First-principles data

Ru7Ir [P4/mmm] by SevenNet-0 (machine-learned potential) (remark: doubtful: it relaxed to a cell whose proportions differ from the given one's by over 8%; without LO-TO splitting) → highest Γ-point phonon frequency 172 cm⁻¹
NbV4Rh5 [P4/mmm], +2.4% uniaxial strain along [100], other dimensions held by optPBE-vdW → computed band gap E_g 0.00 eV